{"formula": "gas-phase reaction TaF4(OiPr) → TaF3(OiPr) + F", "xc": "PBE0-D3(BJ)", "R(Ta-F_LG) in the reactant, LG = leaving group [Å]": 1.885, "total Wiberg-Mayer bond order to the leaving ligand": 0.76, "relaxed force constant of the breaking bond [N/m]": 390, "net Bader charge on the leaving group in the reactant [e]": -0.69, "vertical electronic dissociation energy (unrelaxed fragments) [kJ/mol]": 666}
{"formula": "the gas-phase reaction TaF3Cl2 → TaF2Cl2 + F", "xc": "PBE0-D3(BJ)", "R(Ta-F_LG) in the reactant, LG = leaving group [Å]": 1.872, "total Wiberg-Mayer bond order to the leaving ligand": 0.81, "relaxed force constant of the breaking bond [N/m]": 445, "net Bader charge on the leaving group in the reactant [e]": -0.67, "vertical electronic dissociation energy (unrelaxed fragments) [kJ/mol]": 625}
{"formula": "gas-phase reaction TaF2(OH)3 → TaF(OH)3 + F", "xc": "PBE0-D3(BJ)", "R(Ta-F_LG) in the reactant, LG = leaving group [Å]": 1.918, "total Wiberg-Mayer bond order to the leaving ligand": 0.70, "relaxed force constant of the breaking bond [N/m]": 341, "net Bader charge on the leaving group in the reactant [e]": -0.73, "vertical electronic dissociation energy (unrelaxed fragments) [kJ/mol]": 696}